orthorhombic Al₄N₂AsSb [Pmm2, #25], +1% (100) biaxial strain; DFT-PBEsol (remark: doubtful: the k-mesh, or the interpolation on it, may be too coarse); E_strained − E_unstrained: 1.846 meV/atom; average in-plane stress (σxx + σyy)/2 (tensile > 0): 0.750 GPa
tetragonal CsSn₂Br₅ [I4/mcm, #140], under uniaxial strain of -3% in the [110] direction; CHGNet 0.3.0 (machine-learned potential); E_strained − E_unstrained: 0.845 meV/atom; σ_uniaxial (tensile > 0): -0.251 GPa
trigonal ordered Ga₁.₅Al₁.₅N₂P [P3m1, #156], -4.5% uniaxial deformation along [112̄0], cell otherwise fixed; PET-OMat-S (machine-learned potential); E_strained − E_unstrained: 19.66 meV/atom; σ_uniaxial (tensile > 0): -10.19 GPa
TlPtBiO6 [P312], -0.8% biaxial strain in the (10-10) plane; PET-MAD-S 1.6 (machine-learned potential); E_strained − E_unstrained: 0.928 meV/atom; average in-plane stress (σxx + σyy)/2 (tensile > 0): -1.455 GPa
zircon-type ScVO4 [I41/amd], -3.6% uniaxial strain along [001], other dimensions held; PET-MAD-S 1.6 (machine-learned potential); E_strained − E_unstrained: 16.63 meV/atom; σ_uniaxial (tensile > 0): -13.19 GPa
trigonal Al₆N₂P₃As [P3m1, #156], +2% (0001) biaxial strain; DFT-r2SCAN; E_strained − E_unstrained: 8.181 meV/atom; average in-plane stress (σxx + σyy)/2 (tensile > 0): 3.781 GPa
triclinic Si₆CSn₄Ge [P1, #1], -1.5% (010) biaxial strain; PET-MAD-S 1.6 (machine-learned potential); E_strained − E_unstrained: 5.061 meV/atom; average in-plane stress (σxx + σyy)/2 (tensile > 0): -2.409 GPa
monoclinic Ca₄GeTe₂S₃ [C2, #5], under uniaxial strain of -1.6% in the [100] direction; DFT-PBEsol; E_strained − E_unstrained: 1.707 meV/atom; σ_uniaxial (tensile > 0): -1.338 GPa
cubic Cs₂LiYI₆ [Fm3̄m, #225], under uniaxial strain of +1% in the [110] direction; DFT-PBEsol; E_strained − E_unstrained: 0.253 meV/atom; σ_uniaxial (tensile > 0): 0.210 GPa
monoclinic ordered In₀.₆Ga₀.₄As [C2, #5], +1.2% (100) biaxial strain; PET-OMat-S (machine-learned potential); E_strained − E_unstrained: 2.156 meV/atom; average in-plane stress (σxx + σyy)/2 (tensile > 0): 1.031 GPa
orthorhombic TaWMo₄CuIr [Pmm2, #25], +3% (010) biaxial strain; DFT-PBEsol; E_strained − E_unstrained: 43.34 meV/atom; average in-plane stress (σxx + σyy)/2 (tensile > 0): 14.58 GPa
triclinic C₁₄H₁₂Cl₆Si₂ [P1̄, #2], +1% (001) biaxial strain; r2SCAN+D3(BJ); E_strained − E_unstrained: 0.075 meV/atom; average in-plane stress (σxx + σyy)/2 (tensile > 0): 0.171 GPa
tetragonal Ni₄Cu₃ [I4/mmm, #139], -0.75% (001) biaxial strain; EAM (force field); E_strained − E_unstrained: 0.673 meV/atom; average in-plane stress (σxx + σyy)/2 (tensile > 0): -1.301 GPa
tetragonal Mg₂Sc₂Ti [I4/mmm, #139], +2.25% shear deformation between [001] and [110]; PET-OMAD-S (machine-learned potential) (remark: doubtful: it relaxed to a cell whose proportions differ from the given one's by over 8%); E_strained − E_unstrained: 1.498 meV/atom; shear stress σs: 0.993 GPa
Sb2Se2Te [R3m], +2.25% shear strain between [11-20] and [1-100]; PET-OMat-S+D3(BJ) (machine-learned potential); E_strained − E_unstrained: 1.124 meV/atom; shear stress σs: 0.559 GPa
monoclinic ordered Ba₀.₇₅Sr₀.₂₅PdTe [C2, #5], +1.5% (010) biaxial strain; DFT-r2SCAN; E_strained − E_unstrained: 3.357 meV/atom; average in-plane stress (σxx + σyy)/2 (tensile > 0): 1.272 GPa